DFT results

We ran DFT-HSE06 on LaGaSe2 (space group P21, monoclinic) (biaxially strained by +1% in the (001) plane) and found that its longest Ga bond length in the first coordination shell is 3.343 angstrom and its relative change in the (001) interplanar spacing is -0.475 %. We ran DFT-PBEsol on LaAgZnAl2 (space group Imm2) and found that its average DOS within approximately ±0.2 eV of the Fermi level is 0.483 states/eV per atom, its Hill-averaged shear modulus GH is 42.41 GPa, its Young's modulus (Voigt–Reuss–Hill average) is 108.5 GPa, its Drude ħω_p (rms average over x, y and z) is 4.720 eV, its (ρλ)_avg over directions is 14.58 10⁻¹⁶ Ω m² and its Voigt-Reuss-Hill Poisson ratio ν_VRH is 0.279. We ran DFT (LDA) on CaZnC2N4 (space group R-3m, rhombohedral) (superlattice, 1/1 stacking) and found that its calculated band-gap energy is 2.7 eV. When Sr2Mg3O5 (space group Immm, orthorhombic) (uniaxial strain ε = +1.6% along [001]) is calculated with AK13, the orientationally averaged electronic relative permittivity εr,∞ is 3.200 and the long-wavelength refractive index n∞ averaged over polarisation directions is 1.789. When HfSnSSe3 (space group Cm, monoclinic) is calculated with HSE06+D3(BJ), the calculated lowest direct band-gap energy E_dir is 1.696 eV and the harmonic mean of the directional hole effective masses is 0.586 m_0. We ran DFT-HSE06 on HfTaSi2C4 (space group P3m1, trigonal) and found that its ΔHf is -0.1 eV/atom. We ran DFT-PBEsol on CaYAgGa (space group F-43m, cubic) and found that its average DOS within approximately ±0.2 eV of the Fermi level is 0.563 states/eV per atom, its ⟨vF⟩ is 5.050 10⁵ m/s, its Hill-averaged shear modulus GH is 28.33 GPa, its Young's modulus (Voigt–Reuss–Hill average) is 73.31 GPa, its C11 is 79.57 GPa and its C12 is 49.15 GPa. We ran r2SCAN+D3(BJ) on Ta3Nb4 (space group I4/mmm, tetragonal) (biaxially strained by +1.5% in the (110) plane) and found that its mean atomic volume is 18 Å^3/atom. We ran DFT-PBEsol on ordered SrBr0.75Cl1.25 (space group Pm, monoclinic) (+3.6% [100]/[010] shear strain) and found that its minimum optical phonon frequency ω_min at the Γ point (imaginary modes negative) is 29.02 cm-1, its orientationally averaged electronic relative permittivity εr,∞ is 3.001 and its long-wavelength refractive index n∞ averaged over polarisation directions is 1.732. When Ta3Ti2CN4 (space group P-6m2, hexagonal) is calculated with PET-OMat-S (machine-learned potential), the B0 is 283 GPa. When Zr2VTiSi4 (space group Pm, monoclinic) is calculated with DFT-r2SCAN, the ΔHf is -0.7 eV/atom. When Pd3TeS3Se2 (space group Cm, monoclinic) (fixed Pt3TeS3Se2 cell) is calculated with rVV10, the minimum optical phonon frequency ω_min at the Γ point (imaginary modes negative) is 70.00 cm-1.